Computed values

DFT-r2SCAN run on LaNi₂PN in Cmcm, No. 63 finished: lowest optical phonon at the zone centre (negative if imaginary) = 106.3 cm⁻¹
DFT-r2SCAN run on SrZn₂F₆ in P-31m, No. 162, ε_[1-100] = -1%, uniaxial finished: lowest optical phonon at the zone centre (negative if imaginary) = 92.44 cm⁻¹, mean electronic relative permittivity = 2.183, long-wavelength refractive index (mean over directions) = 1.477
DFT-r2SCAN run on MgCd₅S₃Se₃ in P3m1, No. 156 finished: lowest optical phonon at the zone centre (negative if imaginary) = 23.83 cm⁻¹
DFT-HSE06 run on fluorite-type NiSi₂ finished: lowest optical phonon at the zone centre (negative if imaginary) = 313.9 cm⁻¹
HISS run on Ta₃Pb in P4/mmm, No. 123 finished: lowest optical phonon at the zone centre (negative if imaginary) = 116.2 cm⁻¹
DFT-r2SCAN run on Pb₄CGe₃ in P-4m2, No. 115, +3% equibiaxial strain in (001) finished: lowest optical phonon at the zone centre (negative if imaginary) = 29.44 cm⁻¹
SevenNet-l3i5 (machine-learned potential) run on BeHgZn₂Te₄ in P-4m2, No. 115 finished: lowest optical phonon at the zone centre (negative if imaginary) = 27.06 cm⁻¹
DFT-r2SCAN run on NaAlHfO₄ in I-4, No. 82 finished: lowest optical phonon at the zone centre (negative if imaginary) = 129.3 cm⁻¹
HSE06+D3 run on PbCl4 in I-42m finished: lowest optical phonon at the zone centre (negative if imaginary) = 49.18 cm⁻¹
DFT-r2SCAN run on inverse spinel Mg₂SnO₄ in Imma, No. 74 finished: lowest optical phonon at the zone centre (negative if imaginary) = 122.8 cm⁻¹, mean lattice thermal conductivity at 300 K = 23.89 W/(m K), mean lattice thermal conductivity at 300 K with a single isotope of each element = 24.86 W/(m K)
DFT-PBEsol run on Ag8In in I4/mmm finished: lowest optical phonon at the zone centre (negative if imaginary) = 88.23 cm⁻¹
DFT-r2SCAN run on Ag₃TiF₇ in R3m, No. 160, ε_[11-20] = +1%, uniaxial finished: lowest optical phonon at the zone centre (negative if imaginary) = 63.76 cm⁻¹, mean electronic relative permittivity = 3.443, long-wavelength refractive index (mean over directions) = 1.855
SevenNet-l3i5 (machine-learned potential) run on TiCoSi in P4/nmm, No. 129, at a pressure of 5 GPa finished: lowest optical phonon at the zone centre (negative if imaginary) = 138.9 cm⁻¹
DFT-PBEsol run on Lu₂Al₂GaN₅ in R-3m, No. 166, ε_[1-100] = -2.4%, uniaxial finished: lowest optical phonon at the zone centre (negative if imaginary) = 58.67 cm⁻¹, mean electronic relative permittivity = 8.046, long-wavelength refractive index (mean over directions) = 2.837
DFT-r2SCAN run on SrTe in P6₃/mmc, No. 194, at a pressure of 4.5 GPa finished: lowest optical phonon at the zone centre (negative if imaginary) = 94.35 cm⁻¹
DFT-PBEsol run on 33R-SiC in R3m, No. 160, +3% (0001) biaxial strain, out-of-plane dimension fixed finished: lowest optical phonon at the zone centre (negative if imaginary) = 81.70 cm⁻¹, mean electronic relative permittivity = 7.362, long-wavelength refractive index (mean over directions) = 2.713, birefringence (extraordinary less ordinary index) = 0.002 [lab value: unstrained SiC (6H, P63mc): refractive index 2.8 (at 400 nm); unstrained SiC (hexagonal (synthetic moissanite), P63mc): size of the birefringence 0.043 (single crystal, at 589 nm); unstrained SiC (phase not stated): electronic permittivity 6.7 (table mostly at 300 K)]